First-principles data

At the PBE level, the (110) surface of Ti2SiGe [P2/m] (4.5 Å film) shows a D(E) averaged from about 0.2 eV below to about 0.2 eV above E$_F$ of 0.738 states/eV per atom.

At the BLYP level, monoclinic Ni$_3$Al$_4$ [C2/m] shows a D(E) averaged from about 0.2 eV below to about 0.2 eV above E$_F$ of 0.479 states/eV per atom.

At the PBE level, the (1 0 0) surface plane of tetragonal IrO$_2$ (iridium oxide) [P4$_2$/mnm] (6.8 Å thick layer) shows a D(E) averaged from about 0.2 eV below to about 0.2 eV above E$_F$ of 0.823 states/eV per atom.

At the PBE+D3(BJ) level, monoclinic NbTaO$_4$ [Cm] shows a D(E) averaged from about 0.2 eV below to about 0.2 eV above E$_F$ of 0.558 states/eV per atom.

According to LDA, an orthorhombic Pt$_2$GeSi(1 0 0) slab [Pmn2$_1$] (5.5 Å thick layer) has a D(E) averaged from about 0.2 eV below to about 0.2 eV above E$_F$ of 0.456 states/eV per atom.

According to LDA, a (110) film of Au2Al (about 9 Å thick, with Hf for the outermost Al) has a D(E) averaged from about 0.2 eV below to about 0.2 eV above E$_F$ of 0.437 states/eV per atom.

According to PBE, a (100) film of CoP (about 8 Å thick) has a D(E) averaged from about 0.2 eV below to about 0.2 eV above E$_F$ of 0.646 states/eV per atom.

According to PBE, a cubic PdAl$_2$(1 1 1) slab [Fm$\bar{3}$m] (10.3 Å thick layer) (remark: doubtful) has a D(E) averaged from about 0.2 eV below to about 0.2 eV above E$_F$ of 0.479 states/eV per atom.

At the LDA level, the (11-20) surface of Hf2Ti2C3N [R-3m] (6.3 Å film) shows a D(E) averaged from about 0.2 eV below to about 0.2 eV above E$_F$ of 0.403 states/eV per atom.

According to r2SCAN, cubic Fe (iron) [Fm$\bar{3}$m] (remark: doubtful) has a D(E) averaged from about 0.2 eV below to about 0.2 eV above E$_F$ of 1.540 states/eV per atom and an average Fermi velocity of 3.872 10⁵ m/s.

According to PBE, a rhombohedral AgAl(10$\bar{1}$1) slab [R$\bar{3}$m] (5.1 Å thick layer) (remark: doubtful) has a D(E) averaged from about 0.2 eV below to about 0.2 eV above E$_F$ of 0.352 states/eV per atom.

At the WC level, PtNiSi2 [P4mm] shows a D(E) averaged from about 0.2 eV below to about 0.2 eV above E$_F$ of 0.249 states/eV per atom and an average Fermi velocity of 5.821 10⁵ m/s.

At the PBE level, tetragonal MgAg$_3$ [I4/mmm] shows a D(E) averaged from about 0.2 eV below to about 0.2 eV above E$_F$ of 0.284 states/eV per atom and an average Fermi velocity of 12.89 10⁵ m/s.

According to r2SCAN, a ThCr2Si2-type BaRh$_2$As$_2$(1 0 1) slab [I4/mmm] (11.5 Å thick layer) has a D(E) averaged from about 0.2 eV below to about 0.2 eV above E$_F$ of 0.459 states/eV per atom.

At the PBEsol level, a trigonal TaWMo(11$\bar{2}$0) slab [P3m1] (11.3 Å thick layer) shows a D(E) averaged from about 0.2 eV below to about 0.2 eV above E$_F$ of 0.665 states/eV per atom.

According to PBE+D3(BJ), an isolated sheet of alpha-titanium trichloride [R$\bar{3}$] (2-layer) has a D(E) averaged from about 0.2 eV below to about 0.2 eV above E$_F$ of 0.671 states/eV per atom, a spin polarization P close to the Fermi level of 99.98 % and a maximum site-projected spin moment of 0.740 μB.

At the PBE level, an α-tungsten disilicide(0 0 1) slab (15.6 Å thick layer) shows a D(E) averaged from about 0.2 eV below to about 0.2 eV above E$_F$ of 0.362 states/eV per atom.

At the WC level, a CuAu-type LiBi(1 1 0) slab (9.4 Å thick layer) (remark: doubtful) shows a D(E) averaged from about 0.2 eV below to about 0.2 eV above E$_F$ of 0.459 states/eV per atom.

According to PBE, a tetragonal Li$_2$CaSi(1 1 0) slab [P4/mmm] (5.0 Å thick layer) (remark: doubtful) has a D(E) averaged from about 0.2 eV below to about 0.2 eV above E$_F$ of 0.594 states/eV per atom.

According to LDA, orthorhombic TaNb$_2$CN$_2$ [Immm] has a D(E) averaged from about 0.2 eV below to about 0.2 eV above E$_F$ of 0.419 states/eV per atom, a polycrystalline shear modulus in the Voigt-Reuss-Hill approximation of 164.6 GPa, an E$_{Hill}$ of 425.8 GPa, a Poisson's ratio (Voigt–Reuss–Hill average) of 0.294, an aggregate compressional wave velocity V$_P$ of 7.262 km s⁻¹ and a polycrystalline transverse sound velocity of 3.924 km s⁻¹.

At the PBEsol level, a (001) thin film of MnO (manganese(II) oxide) (thickness ≈ 11 Å, Fe substituted for the outermost Mn) shows a D(E) averaged from about 0.2 eV below to about 0.2 eV above E$_F$ of 0.773 states/eV per atom, a spin polarization P close to the Fermi level of -19.60 % and a maximum site-projected spin moment of 3.956 μB.

At the PBE level, an orthorhombic Co$_3$Pd(1 0 0) slab [Imm2] (3.9 Å thick layer) shows a D(E) averaged from about 0.2 eV below to about 0.2 eV above E$_F$ of 1.169 states/eV per atom, a spin polarization P close to the Fermi level of -71.28 % and a maximum site-projected spin moment of 1.985 μB.

At the LDA level, monoclinic Ag$_2$Ni$_3$Sn$_2$ [Cm] shows a D(E) averaged from about 0.2 eV below to about 0.2 eV above E$_F$ of 0.634 states/eV per atom.

According to PBEsol, a monoclinic Pt$_2$Ni$_3$Cu(0 0 1) slab [P2/m] (18.7 Å thick layer) has a D(E) averaged from about 0.2 eV below to about 0.2 eV above E$_F$ of 1.769 states/eV per atom.

According to PBEsol, orthorhombic TiPtGe$_2$ [Pmn2$_1$] has a D(E) averaged from about 0.2 eV below to about 0.2 eV above E$_F$ of 0.408 states/eV per atom.

At the WC level, a (111) film of Rb2SbCl6 (about 12 Å thick, with Cs for the outermost Rb) shows a D(E) averaged from about 0.2 eV below to about 0.2 eV above E$_F$ of 0.376 states/eV per atom.

According to PBE, rhombohedral MgSnAs$_2$ [R3m] (remark: doubtful) has a D(E) averaged from about 0.2 eV below to about 0.2 eV above E$_F$ of 0.076 states/eV per atom.

At the r2SCAN+D3(BJ)-ATM level, rhombohedral Ti$_2$CN [R$\bar{3}$m] shows a D(E) averaged from about 0.2 eV below to about 0.2 eV above E$_F$ of 0.319 states/eV per atom and an average Fermi velocity of 6.219 10⁵ m/s.

According to PBEsol, fcc copper has a D(E) averaged from about 0.2 eV below to about 0.2 eV above E$_F$ of 0.285 states/eV per atom and an average Fermi velocity of 11.33 10⁵ m/s.

According to vdW-DF, 3R-calcium disilicide has a D(E) averaged from about 0.2 eV below to about 0.2 eV above E$_F$ of 0.225 states/eV per atom and an average Fermi velocity of 3.944 10⁵ m/s.

According to PBE, trigonal Hf$_2$NbN$_3$ [P$\bar{3}$m1] has a D(E) averaged from about 0.2 eV below to about 0.2 eV above E$_F$ of 0.339 states/eV per atom.

At the PBE level, a trigonal CSi$_3$(11$\bar{2}$0) slab [P3m1] (5.0 Å thick layer) shows a D(E) averaged from about 0.2 eV below to about 0.2 eV above E$_F$ of 0.461 states/eV per atom.